According to r²SCAN, In<sub>8</sub>GaSn<sub>2</sub> in Immm has a unscreened plasma energy of free electrons of 6.56 eV, a least unscreened plasma energy over polarisations of 6.41 eV, a lowest plasmon of 11.58 eV, a plasmonic quality −ε1/ε2 at 633 nm of 1.7, a sunlight absorbed by an opaque piece of 13 % and a daylight through a 10 nm film of 13 %. At the r²SCAN level, Nb<sub>3</sub>GaCN in P-3m1 shows a unscreened plasma energy of free electrons of 3.91 eV, a least unscreened plasma energy over polarisations of 1.99 eV, a lowest plasmon of 17.49 eV, a plasmonic quality −ε1/ε2 at 633 nm of 0.07, a sunlight absorbed by an opaque piece of 38 % and a daylight through a 10 nm film of 15 %. According to r²SCAN, FePt<sub>3</sub> in P6<sub>3</sub>/mmc has a unscreened plasma energy of free electrons of 5.03 eV, a least unscreened plasma energy over polarisations of 4.70 eV, a plasmonic quality −ε1/ε2 at 633 nm of 0.17, a sunlight absorbed by an opaque piece of 35 %, a daylight through a 10 nm film of 11 % and a width of hyperbolic range of 0.00 eV. According to r²SCAN, Zr<sub>3</sub>Cu<sub>4</sub>Si<sub>4</sub> in Immm has a unscreened plasma energy of free electrons of 3.44 eV, a least unscreened plasma energy over polarisations of 3.15 eV, a lowest plasmon of 17.78 eV, a sunlight absorbed by an opaque piece of 49 %, a daylight through a 10 nm film of 19 % and a width of hyperbolic range of 0.00 eV. At the r²SCAN level, Pr<sub>2</sub>Pd<sub>2</sub>Cd in P4/mbm shows a unscreened plasma energy of free electrons of 3.62 eV, a lowest plasmon of 10.61 eV, a plasmonic quality −ε1/ε2 at 633 nm of 0.19, a sunlight absorbed by an opaque piece of 41 %, a daylight through a 10 nm film of 31 % and a width of hyperbolic range of 0.00 eV. According to r²SCAN, Zr<sub>4</sub>NbAl<sub>3</sub> in P4/mmm has a unscreened plasma energy of free electrons of 2.41 eV, a least unscreened plasma energy over polarisations of 1.67 eV, a lowest plasmon of 16.48 eV, a sunlight absorbed by an opaque piece of 40 %, a daylight through a 10 nm film of 15 % and a width of hyperbolic range of 0.00 eV. According to r2SCAN+rVV10, niobium(IV) sulfide in R-3m has a unscreened plasma energy of free electrons of 4.20 eV, a least unscreened plasma energy over polarisations of 1.65 eV, a lowest plasmon of 8.35 eV, a plasmonic quality −ε1/ε2 at 633 nm of 0.10, a sunlight absorbed by an opaque piece of 58 % and a daylight through a 10 nm film of 67 %. According to r²SCAN, YRh2Si2 in P4/nmm has a unscreened plasma energy of free electrons of 4.37 eV, a least unscreened plasma energy over polarisations of 3.04 eV, a lowest plasmon of 18.76 eV, a plasmonic quality −ε1/ε2 at 633 nm of 0.03, a sunlight absorbed by an opaque piece of 41 % and a daylight through a 10 nm film of 33 %.